Simulation summary

crystal & symmetry & case & method & mean transverse strain [%] \\
\hline
6H-SiC & P6_3mc & uniaxially strained by +1% along [11-20] & DFT-PBE & -0.143 \\